First-principles data

| Formula | System | Theory | Remark | Maxwellian electron-impact ionization rate coefficient at Te = 2 eV [m³/s] | Maxwellian electron-impact ionization rate coefficient at Te = 3 eV [m³/s] | Maxwellian electron-impact ionization rate coefficient at Te = 5 eV [m³/s] | Maxwellian electron-impact ionization rate coefficient at Te = 10 eV [m³/s] |
|---|---|---|---|---|---|---|---|
| gaseous CF3CHFCHF2 | name: 1,1,1,2,3,3-hexafluoropropane | binary-encounter-Bethe (BEB) theory on Hartree-Fock orbitals with an ωB97M-V threshold | not checked against measurements; its ionization threshold is unsure | 1.7e-17 | 2.8e-16 | 3.6e-15 | 3.4e-14 |
| gaseous BCl3(thf) | name: trichloro(tetrahydrofuran)boron | binary-encounter-Bethe (BEB) theory on Hartree-Fock orbitals with an ωB97M-V threshold | not checked against measurements | 3.4e-16 | 3.3e-15 | 2.4e-14 | 1.4e-13 |